[r2SCAN] Ti3HfC3Si in R3m: computed band-gap energy = 0.00 eV
[r2SCAN] TlBa2PCl2 in P-6m2: cell length a = 4.498 Å, c lattice constant = 11.94 Å, mass density = 4.613 g/cm^3, mean nearest-neighbour distance = 3.214 Å, min. Ba–1NN distance = 3.161 Å, first-shell Ba bond distance (max.) = 3.605 Å
[PBEsol] Ga5CrY in P4/mmm, ferromagnetic configuration: volume = 17.6 Å^3/atom
[r2SCAN] MgGe2 in R-3m: electronic density of states near the Fermi level (within about 0.2 eV) = 0.235 states/eV per atom, Fermi velocity averaged over the Fermi surface = 7.546 10⁵ m/s, arithmetic mean of the Voigt and Reuss shear moduli = 32.52 GPa, isotropic Young's modulus in the Voigt–Reuss–Hill (VRH) scheme = 82.65 GPa, elastic stiffness coefficient c11 = 115.9 GPa, elastic stiffness coefficient c12 = 29.72 GPa
[HSE06] Ni3Ba in R-3m: computed band-gap energy = 0.00 eV
[HISS] C10H6P4O4 in Fmmm: computed lowest direct band-gap energy E_dir = 0.712 eV, hole eff. mass (directional harmonic avg.) = 0.240 mₑ
[MACE-MPA-0 (machine-learned potential)] Föppl-structure LiO, [1-100] axis strained uniaxially by -1.5%: energy relative to the unstrained structure = 0.865 meV atom⁻¹, σ_uniaxial (tensile > 0) = -2.141 GPa
[PBEsol] Al2ScLaO6 in P-3m1, [11-20] axis strained uniaxially by +0.5%: E_onset (α = 10 μm⁻¹) = 4.217 eV, R at 589 nm = 13.32 %, n(589 nm) = 2.149, extinction coefficient at 589 nm = 0.000, n(193 nm) = 2.499, extinction coefficient at 193 nm = 1.023
[r2SCAN] GaIn3P2Sb2 in Cm: volume = 28.6 Å^3/atom
[rSCAN] wurtzite-derived BeSiN2, +0.75% isotropic strain within the (001) plane: hole eff. mass (directional harmonic avg.) = 0.736 mₑ
[r2SCAN] In2AgCu2Co3 in R3m: mass density = 9.112 g/cm^3, mean nearest-neighbour distance = 2.574 Å, cell length a = 4.370 Å, c lattice constant = 21.20 Å, average Cu-site bond length (14 nearest neighbors) = 2.845 Å
[SG4] ZrTi3Si3Ge in Pm: formation energy from the elements = -0.89 eV per atom
[r2SCAN+SOC] MnCo in P4/mmm, same cell size and shape as IrMn: electronic density of states near the Fermi level (within about 0.4 eV) = 0.838 states/eV per atom, maximum local spin moment = 3.770 μB, largest orbital moment magnitude on any atom = 0.069 μB
[HSE06] Pb2CaTe3 in Immm: computed lowest direct band-gap energy E_dir = 1.895 eV
[PBEsol] RuScLi2O6 in Fm-3m: lowest q = 0 optical phonon frequency ν_opt (minus sign if imaginary) = -184.8 cm^-1
[r2SCAN] FeAgBr2I2 in C2: formation energy from the elements = -0.64 eV per atom
[rev-vdW-DF2] ordered HfS0.5Se1.5 in P3m1, -2% isotropic strain within the (0001) plane: volume = 23.4 Å^3/atom
[MGGAC] ordered Hf0.5Zr0.5Al2 in F-43m: electronic density of states near the Fermi level (within about 0.2 eV) = 0.310 states/eV per atom
[HSE06] Au2Ni5Sb in I4/mmm, same cell size and shape as Ni5Mn2Sb: electronic density of states near the Fermi level (within about 0.2 eV) = 0.413 states/eV per atom
[HSE06] RbCs2SbF6 in Fm-3m: computed lowest direct band-gap energy E_dir = 5.302 eV, median optical transition energy = 13.73 eV
[PET-OMat-S (machine-learned potential)] V2CaSe4 in C2/m (remark: without LO-TO splitting): ω_max(Γ) = 293 cm^-1
[r2SCAN] chalcopyrite SnCdAs2 in I-42d: formation energy from the elements = -0.20 eV per atom [measured: formation enthalpy -60.7 kJ/mol]
[PBEsol] ZnPb3S4 in R-3m: volume = 23.0 Å^3/atom
[PBEsol] Sr2MgGa2As4 in C2/m, +1.5% shear strain between [100] and [010]: electronic density of states near the Fermi level (within about 0.2 eV) = 0.192 states/eV per atom, energy relative to the unstrained structure = 0.450 meV atom⁻¹, shear stress = 0.412 GPa
[SCAN+rVV10] B2 RuTi: R at 589 nm = 59.05 %, n(589 nm) = 5.866, extinction coefficient at 589 nm = 3.187, n(193 nm) = 0.890, extinction coefficient at 193 nm = 2.932
[N12] PbCsBr3 in Cmcm, [100] axis strained uniaxially by +1%: energy relative to the unstrained structure = 0.171 meV atom⁻¹, σ_uniaxial (tensile > 0) = 0.213 GPa
[SevenNet-l3i5 (machine-learned potential)] PtW3Nb2 in Cmmm: bulk elastic modulus = 244 GPa
[LDA] Li3ScBi2 in P-3m1, on the lattice of Li3YBi2: computed band-gap energy = 0.00 eV
[PBEsol] InGa3Al2N6 in C222, -3% biaxial strain in the (001) plane, other dimensions held: static εr = 9.5
[r2SCAN] AlBiLa2O6 in I4/m: hole eff. mass (directional harmonic avg.) = 2.518 mₑ, median optical transition energy = 7.421 eV
[r2SCAN] Al5Ti4Rh in P4/mmm: formation energy from the elements = -0.58 eV per atom
[r2SCAN+SOC] Ta8Ru3In in P4/mmm: electronic density of states near the Fermi level (within about 0.4 eV) = 0.814 states/eV per atom